Simulation summary

With LAK on r2SCAN geometries, we obtain for an O atom (bonded to 3 In and 1 Zn; 2.79 Å from the defect) at interstitial H (charge -1; as a hydroxyl; nearest metals Zn at 2.5 Å, In at 2.7 Å, In at 2.9 Å, In at 2.9 Å and In at 3.1 Å) in amorphous In-Zn oxide (In:Zn = 5:1) (remark: such values missed their lab check; a learned potential made the glass; it may ionize in a larger cell; metals trap two of the electrons, and in HSE06 such forms are almost never as stable as charge +1; includes a lasting rearrangement of the glass) a NQCC C_Q for ¹⁷O of 2.92 MHz.
Calculations on an O atom (bonded to 1 In, 1 Ga and 1 Zn; 3.34 Å from the defect) at interstitial H (charge -1; as a hydroxyl; nearest metals Zn at 2.4 Å, Zn at 2.4 Å, Ga at 2.6 Å, In at 2.7 Å and Ga at 3.0 Å) in amorphous In-Ga-Zn oxide (In:Ga:Zn = 1:3:6) with HSE06 on r2SCAN geometries (remark: such values missed their lab check; a learned potential made the glass; metals trap two of the electrons, and in HSE06 such forms are almost never as stable as charge +1; includes a lasting rearrangement of the glass) yield a NQCC C_Q for ¹⁷O of 4.75 MHz.
Calculations on an O atom (bonded to 1 In and 2 Ga at 1.86 to 2.11 Å) (the lower in coupling of 2 such) in amorphous In-Ga oxide (In:Ga = 1:5) (defect-free, quenched sample 4) with r2SCAN with semicore states (remark: such values missed their lab check; a learned potential made the glass) yield a NQCC C_Q for ¹⁷O of 4.07 MHz.
With LAK on r2SCAN geometries, we obtain for an O atom (bonded to 1 Ga and 3 Zn; 3.32 Å from the defect) at interstitial H (charge +1; as a hydroxyl; nearest metals Ga at 2.4 Å, Zn at 2.4 Å, Zn at 2.5 Å, Ga at 2.6 Å and Zn at 2.7 Å) in a-Ga-Zn-O (cation ratio Ga:Zn = 1:5) (remark: such values missed their lab check; a learned potential made the glass) a NQCC C_Q for ¹⁷O of 3.58 MHz.
Calculations on an O atom (bonded to 3 Ga; 3.87 Å from the defect) at an O vacancy (charge 0; the missing O was bonded to 1 In, 1 Ga and 1 Zn; nearest metals Ga at 1.7 Å, In at 1.8 Å, Zn at 1.9 Å, Ga at 3.7 Å and In at 4.0 Å) in amorphous multicomponent oxide with In, Ga and Zn cations in a mole ratio of 1:2:1 with HSE06 on r2SCAN geometries (remark: such values missed their lab check; a learned potential made the glass) yield a NQCC C_Q for ¹⁷O of 5.03 MHz.
With LAK on r2SCAN geometries, we obtain for an O atom (bonded to 2 In and 1 Zn; to 2 In and 2 Zn without the defect; 1.66 Å from the defect) at an O vacancy (charge +2; the missing O was bonded to 3 In and 1 Zn; nearest metals In at 2.2 Å, Zn at 2.4 Å, In at 2.4 Å, In at 2.5 Å and Zn at 2.8 Å) in amorphous multicomponent oxide with In, Ga and Zn cations in a mole ratio of 2:1:3 (remark: such values missed their lab check; a learned potential made the glass) a NQCC C_Q for ¹⁷O of 4.93 MHz.
Calculations on an O atom (bonded to 2 In and 1 Ga at 1.84 to 2.25 Å) in a-In-Ga-O (cation ratio In:Ga = 3:1) (no defects, quench #6) with LAK on r2SCAN geometries (remark: such values missed their lab check; a learned potential made the glass) yield a NQCC C_Q for ¹⁷O of 3.99 MHz.
Calculations on an O atom (bonded to 2 In and 2 Zn; 3.22 Å from the defect) (the higher in coupling of 2 such) at an O vacancy holding two H (charge 0; as two H on metals; the missing O was bonded to 2 In and 1 Zn; nearest metals Zn at 2.0 Å, In at 2.1 Å, Zn at 2.9 Å, In at 3.1 Å and Zn at 3.4 Å) in amorphous multicomponent oxide with In, Ga and Zn cations in a mole ratio of 2:1:2 with HSE06 on r2SCAN geometries (remark: such values missed their lab check; a learned potential made the glass; includes a lasting rearrangement of the glass) yield a NQCC C_Q for ¹⁷O of 3.80 MHz.